Calculations on NbTa2C2 (space group #166) (on the lattice of NbV2C2) with r²SCAN (remark: without LO-TO splitting) yield a highest-frequency Γ mode without LO–TO splitting of 767 1/cm.

Calculations on HfZr2TiO8 (space group #111) (+1% biaxial strain in the (100) plane, other dimensions held) with r²SCAN (remark: without LO-TO splitting) yield a highest-frequency Γ mode without LO–TO splitting of 733 1/cm.

Calculations on PtRhCu6 (space group #123) with GGA-PBEsol (remark: without LO-TO splitting) yield a highest-frequency Γ mode without LO–TO splitting of 252 1/cm.

Calculations on CN2OS2 (space group #19) with rVV10 (remark: without LO-TO splitting) yield a highest-frequency Γ mode without LO–TO splitting of 2136 1/cm.

With HSE06, we obtain for MoPt3Al2 (space group P4/mmm) (remark: without LO-TO splitting) a highest-frequency Γ mode without LO–TO splitting of 361 1/cm.

With r²SCAN, we obtain for Na2Ga2OSe3 (space group #5) (-1% uniaxial strain along [010]) (remark: without LO-TO splitting) a highest-frequency Γ mode without LO–TO splitting of 622 1/cm.

With GFN1-xTB (tight binding), we obtain for InAlPAs (space group #25) (+0.75% uniaxial strain along [001]) (remark: without LO-TO splitting) a highest-frequency Γ mode without LO–TO splitting of 395 1/cm.

Calculations on PtSe (space group #160) (+2% biaxial strain in the (0001) plane) with r²SCAN (remark: without LO-TO splitting) yield a highest-frequency Γ mode without LO–TO splitting of 220 1/cm.

Calculations on NaLa2TaO6 (space group #14) (+1.5% shear strain between [010] and [100]) with HSE06 (remark: without LO-TO splitting) yield a highest-frequency Γ mode without LO–TO splitting of 750 1/cm.

With r²SCAN, we obtain for Rb2CdF2Cl2 (space group #139) (remark: without LO-TO splitting) a highest-frequency Γ mode without LO–TO splitting of 316 1/cm.

With HSE06, we obtain for MoRu5Si4 (space group #123) (remark: without LO-TO splitting) a highest-frequency Γ mode without LO–TO splitting of 480 1/cm.

Calculations on Ga2Al2N3P (space group #35) with GGA-PBEsol (remark: without LO-TO splitting) yield a highest-frequency Γ mode without LO–TO splitting of 593 1/cm.

With HSE06, we obtain for Nb2Pd (space group #140) (on the lattice of Nb2Ni) (remark: without LO-TO splitting) a highest-frequency Γ mode without LO–TO splitting of 407 1/cm.

With MEAM (force field), we obtain for L12 TiPd3 (+3% uniaxial strain along [111], other dimensions held) (remark: without LO-TO splitting) a highest-frequency Γ mode without LO–TO splitting of 252 1/cm.

With r²SCAN, we obtain for PdInNiSn2 (space group #156) (remark: without LO-TO splitting) a highest-frequency Γ mode without LO–TO splitting of 156 1/cm.

With HSE06+D3, we obtain for AsAt3 (space group #148) (remark: without LO-TO splitting) a highest-frequency Γ mode without LO–TO splitting of 189 1/cm.

Calculations on MoAl2 (space group #65) with HSE06 (remark: without LO-TO splitting) yield a highest-frequency Γ mode without LO–TO splitting of 424 1/cm.

Calculations on CsBa2F5 (space group #139) with r²SCAN (remark: without LO-TO splitting) yield a highest-frequency Γ mode without LO–TO splitting of 328 1/cm.

Calculations on eta-Ti3N2 (at 20 GPa) with r²SCAN (remark: without LO-TO splitting) yield a highest-frequency Γ mode without LO–TO splitting of 620 1/cm.

With PET-OMat-S (machine-learned potential), we obtain for YPt3B2 (space group #191) (remark: without LO-TO splitting) a highest-frequency Γ mode without LO–TO splitting of 501 1/cm.

Calculations on BaAu2Sn2 (space group #139) with HSE12s (remark: without LO-TO splitting) yield a highest-frequency Γ mode without LO–TO splitting of 133 1/cm.

With r²SCAN, we obtain for Pd6AgAu3In2 (space group #8) (remark: without LO-TO splitting) a highest-frequency Γ mode without LO–TO splitting of 189 1/cm.

With PET-MAD-S 1.6 (machine-learned potential), we obtain for Mg4ZnO5 (space group #12) (remark: without LO-TO splitting) a highest-frequency Γ mode without LO–TO splitting of 591 1/cm.

With r²SCAN, we obtain for LaCo2B2 (space group #139) (-3% biaxial strain in the (001) plane, other dimensions held) (remark: without LO-TO splitting) a highest-frequency Γ mode without LO–TO splitting of 652 1/cm.